{"compound": "(101) face of alpha-cristobalite SiO2 carrying 4.9 hydroxyls per square nanometre as single silanols", "system": "C atom (in C7H10HfN; bonded to 2 H, N and Hf) of the adsorbed product of the step O-Hf(C5H5)(NMe2)2* → O-Hf(C5H5)(NMeCH2)* + HNMe2 (earlier: HfCp(NMe2)3 binds at O-H and loses NMe2 as HNMe2), areal coverage of 0.61 per square nanometer", "method": "r2SCAN ΔSCF on r2SCAN+rVV10 geometries", "remark": "not checked against measurements; the product may have lower forms", "C 1s core-level shift relative to C bonded to 3 H and one N in gas-phase CpHf(NMe2)3 [eV]": -1.97, "C 1s XPS binding energy shift due to initial-state effects, relative to C attached to 3 H and N in HfCp(NMe2)3 precursor vapor [eV]": -0.72, "final-state component of the C 1s CLS vs C bonded to 3 H and N in HfCp(NMe2)3(g) [eV]": -1.25}